Within r²SCAN and r²SCAN+rVV10, Cd₂Zn₂TeSe₃ (C2) is found to have an electronic contribution to the dielectric constant of 6.86, an ionic part of the relative permittivity of 3.22, a refr. index of 2.62, a double refraction of 0.028, a reflectivity below the band gap of 0.200 and a clamped-ion polarisability of 33.6 Å³ per formula unit.
Ca₂CrVO₆ (P2₁/c) was studied in HSE06, where its electronic contribution to the dielectric constant equals 6.11, its refr. index equals 2.47, its double refraction equals 0.031, its reflectivity below the band gap equals 0.180 and its clamped-ion polarisability equals 16.0 Å³ per formula unit.
LiErP₄O₁₂ (C2/c) was studied in r²SCAN, where its electronic contribution to the dielectric constant equals 2.61, its ionic part of the relative permittivity equals 3.69, its refr. index equals 1.62, its double refraction equals 0.022, its reflectivity below the band gap equals 0.055 and its clamped-ion polarisability equals 18.2 Å³ per formula unit.
AgB₃O₅ (Pna2₁) was studied in HSE06, where its electronic contribution to the dielectric constant equals 3.12, its refr. index equals 1.77, its double refraction equals 0.068, its reflectivity below the band gap equals 0.077 and its clamped-ion polarisability equals 8.24 Å³ per formula unit.
Ga2Al2GeO8 (C2/m) was studied in HSE06, where its electronic contribution to the dielectric constant equals 3.22, its refr. index equals 1.79, its double refraction equals 0.062, its reflectivity below the band gap equals 0.081 and its clamped-ion polarisability equals 13.5 Å³ per formula unit.
Experimentally, In2S3 (β, I41/amd) has an electronic permittivity of 6.5 (300 K, n-type). Experimentally, In2S3 (γ, P-3m1) has a refractive index of 3.06 (300 K, As-doped). Within r²SCAN and r²SCAN+rVV10, In₂S₃ (Cm) is found to have an electronic contribution to the dielectric constant of 6.85, an ionic part of the relative permittivity of 30.8, a refr. index of 2.62, a double refraction of 0.237, a reflectivity below the band gap of 0.200 and a clamped-ion polarisability of 18.0 Å³ per formula unit.
Ho₂HgO₄ (C2/m) was studied in r²SCAN, where its electronic contribution to the dielectric constant equals 4.44, its ionic part of the relative permittivity equals 9.04, its refr. index equals 2.11, its double refraction equals 0.147, its reflectivity below the band gap equals 0.127 and its clamped-ion polarisability equals 13.0 Å³ per formula unit.
La3GaOS5 (Pnma) was studied in r²SCAN, where its electronic contribution to the dielectric constant equals 6.41, its ionic part of the relative permittivity equals 12.7, its refr. index equals 2.53, its double refraction equals 0.036, its reflectivity below the band gap equals 0.188 and its clamped-ion polarisability equals 33.8 Å³ per formula unit.